Computed values

vdW-DF-cx gives NaTe [C2/m] a volume of 30.5 Å³ per atom.